DFT results

Formula; Space group; Case; Theory; Result
BaZnGa; P6_3/mmc, #194; -; PBEsol; "resistivity times mean free path, ρλ (in the basal plane) 10.90 10⁻¹⁶ Ω m²; resistivity times mean free path, ρλ (along c) 27.73 10⁻¹⁶ Ω m²; Poisson's ratio (Hill average) 0.332; longitudinal speed of sound in a polycrystal 3.231 km/s; transverse speed of sound in a polycrystal 1.620 km/s; elastic Debye temperature 179.3 K"
L10 VPt; -; [001] axis strained uniaxially by +1%; r2SCAN; lowest optical phonon at the zone centre (negative if imaginary) 167.6 cm⁻¹